Simulation summary

crystal & system & functional & remark & result \\
\hline
gaseous Sn(NEtMe)3 & name: tris(ethylmethylamido)tin & PBE0-D3(BJ)//ωB97X-D3(BJ) & not checked against measurements & vertical ionization energy 6.38 eV; electron affinity at the fixed neutral geometry 1.32 eV; adiabatic EA 2.15 eV; first VDE of the corresponding monoanion 2.51 eV \\
gaseous ReBr3 & name: rhenium tribromide & PBE0-D3(BJ)//ωB97X-D3(BJ) & not checked against measurements & vertical ionization energy 8.44 eV; adiabatic ionization energy 7.93 eV; electron affinity at the fixed neutral geometry 2.39 eV; adiabatic EA 2.50 eV; first VDE of the corresponding monoanion 2.98 eV \\
gaseous O2 & name: oxygen & CCSD(T)//ωB97X-D3(BJ) & not checked against measurements & vertical ionization energy 12.27 eV; first VDE of the corresponding monoanion 0.75 eV \\
gaseous IrCl3(NH2) & name: amidotrichloroiridium & B2GP-PLYP-D3(BJ)//ωB97X-D3(BJ) & not checked against measurements; spin-contaminated & vertical ionization energy 9.64 eV; adiabatic ionization energy 8.58 eV; electron affinity at the fixed neutral geometry 3.52 eV \\
gaseous [NbF5]2 & name: niobium pentafluoride dimer & ωB97M-V//ωB97X-D3(BJ) & not checked against measurements; probably too low, as the hole spreads too widely & vertical ionization energy 14.98 eV \\
gaseous SnH(OMe)2 & name: hydridodimethoxotin & CCSD(T)//ωB97X-D3(BJ) & not checked against measurements & vertical ionization energy 8.22 eV; adiabatic ionization energy 7.30 eV; electron affinity at the fixed neutral geometry 1.86 eV; adiabatic EA 2.61 eV; first VDE of the corresponding monoanion 3.25 eV \\
gaseous RhF(NH2) & name: amidofluororhodium & r2SCAN-D4//ωB97X-D3(BJ) & not checked against measurements; a ground state's spin is unsure & vertical ionization energy 9.07 eV; adiabatic ionization energy 8.83 eV; electron affinity at the fixed neutral geometry 1.85 eV; adiabatic EA 1.94 eV \\
gaseous TiF4(PMe3) & name: tetrafluoro(trimethylphosphine)titanium & r2SCAN-D4//ωB97X-D3(BJ) & not checked against measurements & vertical ionization energy 9.30 eV; adiabatic ionization energy (AIE) with the cation as a loose complex of fragments 8.36 eV; electron affinity at the fixed neutral geometry 0.27 eV; adiabatic EA 0.71 eV; first VDE of the corresponding monoanion 1.41 eV \\